DFT results

| formula | space group | case | method | remark | result |
|---|---|---|---|---|---|
| AgCu2AsTe4 | Pmn21 | - | MACE-MPA-0 (machine-learned potential) | - | isotropic shear modulus μ (Hill approximation) 10.52 GPa; Hill Young's modulus EH 29.03 GPa; Poisson's ratio (Voigt–Reuss–Hill average) 0.380; aggregate compressional wave velocity VP 3.038 km/s; polycrystalline shear wave velocity 1.337 km/s; elastic Debye temperature θD 146.4 K |
| orthorhombic Ir2RhAl3 | No. 65 | (001) biaxial strain, ε = +2% | r2SCAN | without LO-TO splitting | highest-frequency Γ mode without LO–TO splitting 349 cm^-1 |
| cubic MgZnSn | No. 216 | - | PBEsol | - | E_form -0.12 eV per atom |
| Ni5Al3 | Cmmm | - | HSE06 | without LO-TO splitting | highest-frequency Γ mode without LO–TO splitting 405 cm^-1 |